Computed values

Formula & Space group & System & Method & Remark & Electron affinity [eV] \\
\hline
orthorhombic LaYO3 & Pnma & (100) surface, 9.1 Å film & GGA-PBEsol & - & 2.08 \\
Pb$_2$SrTe$_3$(11$\bar{2}$0) surface & P$\bar{3}$m1 & 9.2 Å film & HSE06 hybrid DFT & - & 2.93 \\
ordered AgCl$_{0.5}$Br$_{0.5}$(110) surface & Fmm2 & 8.1 Å film & r2SCAN meta-GGA & - & 3.67 \\
MgCd3S3Se & Cm & (010) surface, 8.3 Å film & GGA-PBEsol & - & 4.16 \\
InSbTe2 & R3m & (11-20) surface, 6.4 Å film & r2SCAN meta-GGA & - & 4.09 \\
La2GeS5 & Pbam & (100) surface, 3.9 Å film & HSE12 & - & 4.93 \\
FrTlCl3 & Fm-3m & (110) surface, 7.8 Å film & r2SCAN meta-GGA & - & 4.40 \\
As$_4$BeSn$_2$Zn(100) surface & I$\bar{4}$ & 11.4 Å film & HISS+SOC & - & 3.81 \\
ordered Ga$_{0.2}$Al$_{0.8}$P$_{0.4}$As$_{0.6}$(100) surface & I$\bar{4}$m2 & 7.9 Å film & r²SCAN+rVV10 & - & 4.21 \\
orthorhombic CoTeMoO6 & #18 & nanosheet, 2 monolayers & r2SCAN meta-GGA & not the ground state & 4.91 \\
BaMnP$_2$S$_8$(11$\bar{2}$0) surface & P$\bar{3}$ & 8.7 Å film & GGA-PBEsol & - & 5.50 \\
Cl$_2$Cs$_2$I$_2$Sn(100) surface & I4/mmm & 13.8 Å film & GGA-PBEsol & - & 2.92 \\
Li$_4$O$_5$U(110) surface & I4/m & 4.7 Å film & r2SCAN meta-GGA & - & 3.12 \\
Ga$_2$NP(010) surface & Cm & 3.5 Å film & r2SCAN meta-GGA & - & 3.12 \\
Na3Ba3AsSb2 & P-62m & (10-10) surface, 21.6 Å film & BEEF-vdW & - & 2.65 \\
ordered Hg$_{0.8}$Zn$_{0.2}$Se$_{0.4}$Te$_{0.6}$(11$\bar{2}$0) surface & R3m & 8.9 Å film & MS1 & - & 4.29 \\
C$_3$NH$_5$Br & P$\bar{1}$ & atomically thin sheet, 1 layer & HSE06+D3 & - & 2.63 \\
Fr$_3$IO(10$\bar{1}$0) surface & P6$_3$/mmc & 7.0 Å film & r2SCAN meta-GGA & - & 1.37 \\
Sc3NO3 & P21/m & (010) surface, 7.8 Å film & HSE12 & - & 2.18 \\
ordered CuIn$_{0.5}$Al$_{0.5}$Te$_2$(100) surface & I$\bar{4}$ & 12.2 Å film & HISS+SOC & - & 3.49 \\
Cu$_2$O$_2$S$_2$Sr$_2$Zn(100) surface & I4/mmm & 4.0 Å film & HSE06 hybrid DFT & - & 1.62 \\
SiSn & P4322 & (001) surface, 7.4 Å film, hydrogen-capped & MS-B86bl & - & 3.43 \\
PtSe$_4$V & - & P$_{\mathrm{Se}}$ defect (site 3 of 4) in a sheet, 12.5% P & HSEsol & doubtful & 4.72 \\
ordered Bi$_2$S$_{1.5}$Se$_{1.5}$(010) surface & Pmc2$_1$ & 11.5 Å film & HSEsol & - & 4.04 \\
B3NPAs & Cm & (010) surface, 7.4 Å film & GGA-PBEsol & - & 4.45 \\
AgGaS$_4$Zn$_2$ & - & (100) surface slab, about 11 Å thick ({110} on the underlying tetragonal axes) & SOGGA & - & 4.62 \\
As$_4$BGa$_4$Sb(11$\bar{2}$0) surface & R3m & 3.9 Å film & HISS & - & 3.64 \\
Hg$_2$InSe(110) surface & C2/m & 7.8 Å film & HSE06 hybrid DFT & - & 3.80 \\
AsBiGa$_2$(110) surface & I$\bar{4}$2d & 6.4 Å film & r2SCAN meta-GGA & - & 4.51 \\
RbScO2 & - & (110) film, about 10 Å thick (on the ordered crystal's own axes), with Na for the outermost Rb & r2SCAN meta-GGA & - & 1.64 \\
Hg$_2$SiTe$_4$(101) surface & I$\bar{4}$2m & 5.6 Å film & TM & - & 3.70 \\
N$_2$S$_2$Sr$_5$(010) surface & C2/m & 9.7 Å film & HSE06 hybrid DFT & - & 1.90 \\